Calculations on gaseous GaMe2(CH2SiMe3) (name: dimethyl(trimethylsilylmethyl)gallium) with binary-encounter-Bethe (BEB) theory on G0W0 levels//ωB97X-D3(BJ) (remark: not checked against measurements) yield a total ionization cross section at an incident electron energy of 70 eV of 26.2 Å², a total ionization cross section at an incident electron energy of 100 eV of 25.1 Å², a total ionization cross section at an incident electron energy of 200 eV of 19.7 Å², a total ionization cross section at an incident electron energy of 500 eV of 11.6 Å² and a total ionization cross section at an incident electron energy of 1000 eV of 7.08 Å².

With binary-encounter-Bethe (BEB) theory on G0W0 levels//ωB97X-D3(BJ), we obtain for gaseous PtO (name: platinum monoxide) (remark: not checked against measurements) a total ionization cross section at an incident electron energy of 70 eV of 8.31 Å², a total ionization cross section at an incident electron energy of 100 eV of 8.21 Å², a total ionization cross section at an incident electron energy of 200 eV of 6.77 Å², a total ionization cross section at an incident electron energy of 500 eV of 4.14 Å² and a total ionization cross section at an incident electron energy of 1000 eV of 2.55 Å².

Calculations on gaseous MoSF (name: fluorosulfidomolybdenum) with binary-encounter-Bethe (BEB) theory on G0W0 levels//ωB97X-D3(BJ) (remark: not checked against measurements) yield a total ionization cross section at an incident electron energy of 70 eV of 10.3 Å², a total ionization cross section at an incident electron energy of 100 eV of 10.0 Å², a total ionization cross section at an incident electron energy of 200 eV of 8.02 Å², a total ionization cross section at an incident electron energy of 500 eV of 4.78 Å² and a total ionization cross section at an incident electron energy of 1000 eV of 2.92 Å².

Calculations on gaseous BCl(OH) (name: chloro(hydroxo)boron) with binary-encounter-Bethe (BEB) theory on G0W0 levels//ωB97X-D3(BJ) (remark: not checked against measurements) yield a total ionization cross section at an incident electron energy of 70 eV of 7.07 Å², a total ionization cross section at an incident electron energy of 100 eV of 6.92 Å², a total ionization cross section at an incident electron energy of 200 eV of 5.53 Å², a total ionization cross section at an incident electron energy of 500 eV of 3.26 Å² and a total ionization cross section at an incident electron energy of 1000 eV of 1.98 Å².